Computed values

Task: estimate the rev-vdW-DF2 result for an ordered monolayer of the phosphonic acid C11H23O3P (R-PO(OH)2 → RPO3H* + ½ H2, R = undec-10-enyl) on clean platinum (111) surface (packing density 5 molecules/nm², 1 per supercell) (remark: this kind of calculation missed its lab check; such tilts were far too large; includes a rearrangement of the surface).
Answer: cant angle of the chains from the surface normal 31 deg